First-principles data

transition-state theory with Eckart tunneling on PW6B95-D3(BJ)//ωB97X-D3(BJ) gives the gas-phase reaction Al(CH3CH(CH3)O)(CH3)2 + Si(OH)(OSiH3)3 → Al(CH3CH(CH3)O)(CH3)(OH) + Si(CH3)(OSiH3)3 (second reactant: a molecular model of a lone silanol; surface modeled: silica) (remark: not checked against measurements) a log10 of the high-pressure-limit rate constant (cm³ molecule⁻¹ s⁻¹) at 100 °C of -22.0, a log10 of the high-pressure-limit rate constant (cm³ molecule⁻¹ s⁻¹) at 200 °C of -21.3, a log10 of the high-pressure-limit rate constant (cm³ molecule⁻¹ s⁻¹) at 300 °C of -20.9 and a log10 of the high-pressure-limit rate constant (cm³ molecule⁻¹ s⁻¹) at 400 °C of -20.5.
transition-state theory with Eckart tunneling on ωB97M-V//ωB97X-D3(BJ) gives the gas-phase oxidative addition Ir(EtCp) + NH3 → IrH(EtCp)(NH2) (remark: this method missed its lab check on rates; in ωB97M-V at 300 °C it's limited by collisions, so only an upper bound; needs a change of spin, so may be far slower; overstated, as the saddle lies below the reactants; may be far slower at low pressure; strong spin-orbit coupling is left out) a log10 of the high-pressure-limit rate constant (cm³ molecule⁻¹ s⁻¹) for the triplet pathway at 100 °C of -9.3, a log10 of the high-pressure-limit rate constant (cm³ molecule⁻¹ s⁻¹) for the triplet pathway at 200 °C of -9.2, a log10 of the high-pressure-limit rate constant (cm³ molecule⁻¹ s⁻¹) for the triplet pathway at 300 °C of -9.2 and a log10 of the high-pressure-limit rate constant (cm³ molecule⁻¹ s⁻¹) for the triplet pathway at 400 °C of -9.3.
transition-state theory with Eckart tunneling on r²SCAN-D4//ωB97X-D3(BJ) predicts that the gas-phase proton-transfer reaction InF$_3$ + HCOOH → In(HCOO)F$_2$ + HF (remark: the same calculation in ωB97M-V missed its lab check on rates; in ωB97M-V at 300 °C it's limited by collisions, so only an upper bound; overstated, as the saddle lies below the reactants) has a log10 of the high-pressure-limit rate constant (cm³ molecule⁻¹ s⁻¹) at 100 °C of -9.4, a log10 of the high-pressure-limit rate constant (cm³ molecule⁻¹ s⁻¹) at 200 °C of -9.4, a log10 of the high-pressure-limit rate constant (cm³ molecule⁻¹ s⁻¹) at 300 °C of -9.3 and a log10 of the high-pressure-limit rate constant (cm³ molecule⁻¹ s⁻¹) at 400 °C of -9.3.
transition-state theory with Eckart tunneling on PBE0-D3(BJ)//ωB97X-D3(BJ) predicts that the gas-phase oxidative addition of H$_2$O to NiCl$_2$ to form NiH(OH)Cl$_2$ (remark: the same calculation in ωB97M-V missed its lab check on rates; needs a change of spin, so may be far slower; may be far slower at low pressure; a path in another spin may be far faster) has a log10 of the high-pressure-limit rate constant (cm³ molecule⁻¹ s⁻¹) for the triplet pathway at 100 °C of -53.2, a log10 of the high-pressure-limit rate constant (cm³ molecule⁻¹ s⁻¹) for the triplet pathway at 200 °C of -44.3, a log10 of the high-pressure-limit rate constant (cm³ molecule⁻¹ s⁻¹) for the triplet pathway at 300 °C of -38.4 and a log10 of the high-pressure-limit rate constant (cm³ molecule⁻¹ s⁻¹) for the triplet pathway at 400 °C of -34.3.
transition-state theory with Eckart tunneling on PBE0-D3(BJ)//ωB97X-D3(BJ) predicts that the gas-phase reaction SiCl3(CH2CH2CH3) + Si(OH)(OSiH3)3 → Si(OSiH3)3(OSiCl2(CH2CH2CH3)) + HCl (second reactant: a molecular model of a lone silanol; surface modeled: silica) (remark: not checked against measurements; part of the path wasn't followed, so the barrier may be higher) has a log10 of the high-pressure-limit rate constant (cm³ molecule⁻¹ s⁻¹) at 100 °C of -25.0, a log10 of the high-pressure-limit rate constant (cm³ molecule⁻¹ s⁻¹) at 200 °C of -23.5, a log10 of the high-pressure-limit rate constant (cm³ molecule⁻¹ s⁻¹) at 300 °C of -22.5 and a log10 of the high-pressure-limit rate constant (cm³ molecule⁻¹ s⁻¹) at 400 °C of -21.8.
transition-state theory with Eckart tunneling on ωB97M-V//ωB97X-D3(BJ) predicts that the bimolecular gas-phase abstraction step H + SiCl(CH$_3$)$_3$ → SiCl(CH$_2$)(CH$_3$)$_2$ + H$_2$ has a log10 of the high-pressure-limit rate constant (cm³ molecule⁻¹ s⁻¹) at 100 °C of -15.7, a log10 of the high-pressure-limit rate constant (cm³ molecule⁻¹ s⁻¹) at 200 °C of -14.7, a log10 of the high-pressure-limit rate constant (cm³ molecule⁻¹ s⁻¹) at 300 °C of -13.9 and a log10 of the high-pressure-limit rate constant (cm³ molecule⁻¹ s⁻¹) at 400 °C of -13.4.
transition-state theory with Eckart tunneling on ωB97M-V//ωB97X-D3(BJ) predicts that the gas-phase reaction H2O + SiF(OSiH3)3 → HF + Si(OH)(OSiH3)3 (second reactant: a molecular model of a fluoride; surface modeled: silica) (remark: not checked against measurements) has a log10 of the high-pressure-limit rate constant (cm³ molecule⁻¹ s⁻¹) at 100 °C of -28.9, a log10 of the high-pressure-limit rate constant (cm³ molecule⁻¹ s⁻¹) at 200 °C of -25.8, a log10 of the high-pressure-limit rate constant (cm³ molecule⁻¹ s⁻¹) at 300 °C of -23.7 and a log10 of the high-pressure-limit rate constant (cm³ molecule⁻¹ s⁻¹) at 400 °C of -22.2.
transition-state theory with Eckart tunneling on CCSD(T)//ωB97X-D3(BJ) gives the gas-phase ligand-exchange reaction SiHCl$_3$ + BCl$_3$ → SiCl$_4$ + BHCl$_2$ (remark: not checked against measurements) a log10 of the high-pressure-limit rate constant (cm³ molecule⁻¹ s⁻¹) at 100 °C of -32.2, a log10 of the high-pressure-limit rate constant (cm³ molecule⁻¹ s⁻¹) at 200 °C of -28.5, a log10 of the high-pressure-limit rate constant (cm³ molecule⁻¹ s⁻¹) at 300 °C of -26.0 and a log10 of the high-pressure-limit rate constant (cm³ molecule⁻¹ s⁻¹) at 400 °C of -24.3.